optB86b-vdW run on bilayer of WSiGeN4 (N-Ge-N-W-N-Si-N from the bottom) on WSiGeN4 (N-Si-N-W-N-Ge-N from the bottom) in AbBcBbA AcCbCcA stacking, bottom-up stacking notation, uppercase anions (remark: not checked against measurements) finished: energy relative to AbBcBbA BaAcAaB stacking = 75.29 meV per unit cell, perpendicular distance between facing atomic planes of neighbouring layers = 3.374 Å
optB86b-vdW run on bilayer of WSiGeN4 (N-Ge-N-W-N-Si-N from the bottom) on WSi2N4 in AbBcBbA AcCbCcA stacking, sites labeled bottom to top, uppercase for anions and lowercase for cations, strained to the same lattice parameter (remark: not checked against measurements) finished: energy relative to AbBcBbA BaAcAaB stacking = 75.47 meV per unit cell, perpendicular distance between facing atomic planes of neighbouring layers = 3.408 Å, electrostatic potential difference (vacuum above minus vacuum below) = 529.9 mV